First-principles data

## CH$_{3}$C(C)C(CH$_{2}$)CH$_{3}$* → CH$_{3}$C(C)C(CH)CH$_{3}$* + H* on Ru(0001)
harmonic transition-state theory on rev-vdW-DF2 results
remark: this method missed its lab check on barriers
log10 of the forward rate constant in s⁻¹ at 200 °C: 12.2
log10 of the forward rate constant in s⁻¹ at 300 °C: 12.4
log10 of the forward rate constant in s⁻¹ at 400 °C: 12.5
log10 of the reverse reaction rate per site in s⁻¹ at unit coverages and 300 °C: 6.2